First-principles data

r2SCAN gives a single quintuple layer of In₂SSe₂ in the α-In₂Se₃ type with S-In-Se-In-Se atomic sheets from the bottom (reference: polar form with bottom tetrahedral metal, reversed-polarization form at its own equilibrium lattice constant) (remark: not checked against measurements) a ΔE_tot w.r.t. the polar polymorph of 6.72 meV per 5-atom cell. r2SCAN gives an α-In₂Se₃-type In₂Te₃ monolayer (in a form with sixfold metals and the middle anion off-centre, on the polar form's lattice) (remark: not checked against measurements) a ΔE_tot w.r.t. the polar polymorph of 94.39 meV per 5-atom cell. PBEsol gives an α-In₂Se₃-type Ga₂O₃ monolayer (with sixfold metals and the middle anion centred (AbCaB), on the polar form's lattice) (remark: not checked against measurements) a ΔE_tot w.r.t. the polar polymorph of 98.15 meV per 5-atom cell. r2SCAN+rVV10 predicts that α-In₂Se₃-type Al₂S₂Se QL, atomic order S-Al-Se-Al-S (bottom first) (in a form that is polar, but stacked as AbBaC, on its own relaxed lattice) (remark: not checked against measurements) has a ΔE_tot w.r.t. the polar polymorph of -9.93 meV per 5-atom cell. r2SCAN+rVV10 predicts that Al₂Se₂Te quintuple layer of α-In₂Se₃ type (Te-Al-Se-Al-Se from the top) (AbBaC-stacked polar form on its own relaxed lattice, the reference polar form having its fourfold metal below) (remark: not checked against measurements) has a ΔE_tot w.r.t. the polar polymorph of 7.67 meV per 5-atom cell. LDA gives an α-In₂Se₃-type monolayer of AlInSSe₂ with Se-Al-S-In-Se stacking from the bottom (E(AbCaB) − E(polar, fourfold metal below), AbCaB with sixfold metals and centred middle anion on its own relaxed lattice) (remark: not checked against measurements) a ΔE_tot w.r.t. the polar polymorph of 233.90 meV per 5-atom cell.